Simulation summary

crystal, symmetry, case, theory, E(ε) − E(0) [meV/atom], average of the two in-plane principal stresses (tension taken as positive) [GPa]
Ga4Ta3Zr3, Amm2, +1.6% biaxial strain in the (001) plane, PET-OMat-S (machine-learned potential), 7.423, 3.905